Simulation summary

r2SCAN gives Cd$_{2}$Zn$_{3}$S$_{2}$Te$_{3}$ [No. 160] (ε$_{biax}$ = +2.4% in the (0001) plane) (remark: without LO-TO splitting) a highest phonon wavenumber at q = 0 (without LO–TO splitting) of 308 1/cm.
PBEsol gives Ba$_{4}$N$_{2}$BrI [No. 166] a harmonic average of the effective mass of holes over crystal directions of 1.357 m₀, a shear modulus (VRH average) of 18.25 GPa, a modulus of elasticity (Hill average) of 47.78 GPa, an elastic constant C$_{11}$ of 62.83 GPa and an elastic constant C$_{12}$ of 29.40 GPa.